Simulation summary

HSE06 (partly with r2SCAN force constants) + T-matrix and Boltzmann transport predicts that S incorporated on the P sublattice in InP (charge +1, no free-carrier scattering, 1e20 defects/cm³) (remark: the same calculation in r2SCAN missed its lab check on dopants that give free carriers) has a κ_lat at 300 K with the defects modeled as pure mass disorder of 71.7 W/m·K.

HSE06 (partly with r2SCAN force constants) + T-matrix and Boltzmann transport predicts that P incorporated on the N sublattice in beta-Si3N4 (6h N site, charge +1, 1 unpaired electron, no free-carrier scattering, 1e20 defects/cm³) (remark: the same calculation in r2SCAN missed its lab check on dopants that give free carriers; the defect's scattering is probably a little low; leaves out scattering by the defect's spin or reorientation; this method makes the pure crystal's conductivity far too high) has a phonon thermal conductivity normal to the c-axis at 300 K of 58.4 W/m·K and a lattice thermal conductivity along the c axis at 300 K of 110 W/m·K.